DFT results

Ti5ON3 (R-3m) | r2SCAN (remark: the magnetic order is undecided) | site magnetic moment (max.): 0.14 Bohr magnetons | μ_0M_s: 0.10 T | magnitude of the spin polarization at the Fermi level: 10 % | lowest energy among non-FM spin configurations, referenced to FM: 2 meV per magnetic atom
tenorite (CuO) | r2SCAN+U+rVV10 | site magnetic moment (max.): 0.63 Bohr magnetons | μ_0M_s: 0.00 T | lowest energy among non-FM spin configurations, referenced to FM: -44.5 meV per magnetic atom [experiment: ordered moment 0.65 μB (for Cu)]
Cu7Ta2Nb3VO18 (C2/m) | r2SCAN (remark: the magnetic order is undecided) | site magnetic moment (max.): 0.75 Bohr magnetons | μ_0M_s: 0.03 T | lowest energy among non-FM spin configurations, referenced to FM: 0.0 meV per magnetic atom
Sc11V8C19 (R3m) | r2SCAN (remark: the magnetic order is undecided) | site magnetic moment (max.): 0.12 Bohr magnetons | μ_0M_s: 0.01 T | magnitude of the spin polarization at the Fermi level: 10 % | lowest energy among non-FM spin configurations, referenced to FM: 1 meV per magnetic atom
GdPaZr4O12 (C2/m) | r2SCAN (remark: the magnetic order is undecided) | site magnetic moment (max.): 6.87 Bohr magnetons | μ_0M_s: 0.39 T | lowest energy among non-FM spin configurations, referenced to FM: -1 meV per magnetic atom
Cs2Rb3Ti8O18 (Pm) | r2SCAN (remark: the magnetic order is undecided) | site magnetic moment (max.): 0.19 Bohr magnetons | μ_0M_s: 0.03 T | magnitude of the spin polarization at the Fermi level: 87 % | lowest energy among non-FM spin configurations, referenced to FM: -1 meV per magnetic atom
Fe3SnGe (R-3m) | r2SCAN | site magnetic moment (max.): 2.57 Bohr magnetons | μ_0M_s: 1.09 T | magnitude of the spin polarization at the Fermi level: 17 % | lowest energy among non-FM spin configurations, referenced to FM: 6 meV per magnetic atom
CoNb4S9 (Cm) | r2SCAN+rVV10 | site magnetic moment (max.): 1.43 Bohr magnetons | μ_0M_s: 0.00 T | magnitude of the spin polarization at the Fermi level: 0.00 % | lowest energy among non-FM spin configurations, referenced to FM: -5 meV per magnetic atom
Zr2Nb2Mn3Fe3Si2 (P-6m2) | r2SCAN (remark: the magnetic order is undecided) | site magnetic moment (max.): 2.54 Bohr magnetons | μ_0M_s: 0.26 T | magnitude of the spin polarization at the Fermi level: 10 % | lowest energy among non-FM spin configurations, referenced to FM: -39 meV per magnetic atom
Mg12Zn3TcTe16 (I-43m) | r2SCAN+rVV10 (remark: the magnetic order is undecided) | site magnetic moment (max.): 3.53 Bohr magnetons | μ_0M_s: 0.06 T | lowest energy among non-FM spin configurations, referenced to FM: -1 meV per magnetic atom
Co3Bi2S2 (I213) | r2SCAN+rVV10 | site magnetic moment (max.): 0.99 Bohr magnetons | μ_0M_s: 0.25 T | magnitude of the spin polarization at the Fermi level: 27 % | lowest energy among non-FM spin configurations, referenced to FM: 11 meV per magnetic atom
Co3RuPd2 (P4/mmm) | r2SCAN | site magnetic moment (max.): 2.20 Bohr magnetons | μ_0M_s: 1.12 T | magnitude of the spin polarization at the Fermi level: 15 % | lowest energy among non-FM spin configurations, referenced to FM: 15 meV per magnetic atom
Y6ZrTe7 (R-3) | r2SCAN+rVV10 | site magnetic moment (max.): 0.60 Bohr magnetons | μ_0M_s: 0.00 T | magnitude of the spin polarization at the Fermi level: 0.00 % | lowest energy among non-FM spin configurations, referenced to FM: -9 meV per magnetic atom
Ag8Cu7Al16RhS32 (P-42m) | r2SCANh | site magnetic moment (max.): 1.26 Bohr magnetons | μ_0M_s: 0.02 T
GaMo7Si15PO48 (P1) | r2SCAN+U (remark: the magnetic order is undecided) | site magnetic moment (max.): 1.08 Bohr magnetons | μ_0M_s: 0.14 T | lowest energy among non-FM spin configurations, referenced to FM: -4.9 meV per magnetic atom
Li2VF6 (C2/m) | r2SCAN+rVV10 (remark: the magnetic order is undecided) | site magnetic moment (max.): 0.77 Bohr magnetons | μ_0M_s: 0.12 T | lowest energy among non-FM spin configurations, referenced to FM: 0.0 meV per magnetic atom